Computed values

Ba2Ca2As2O (I4/mmm) by DFT-r2SCAN -> magnetization M 0.00 Bohr magnetons per atom
KNaS2O7 (P-1) by r2SCAN+rVV10 -> magnetization M 0.00 Bohr magnetons per atom